DFT results

B1WC run on GaAl5P6 (R3) finished: calculated largest spacing between adjacent energy levels near the Fermi level = 2.631 eV, calculated E_gap (HOMO-LUMO) = 2.631 eV